Calculated properties

DFT-PBEsol run on V3Se4 (P-1), uniaxial [001] strain of +0.75% finished: average DOS within approximately ±0.4 eV of the Fermi level = 0.642 states/eV per atom, highest spin moment of any atom = 1.562 Bohr magnetons, elastic strain energy = 0.497 meV per atom, stress along the uniaxial loading direction (positive for tension) = 1.113 GPa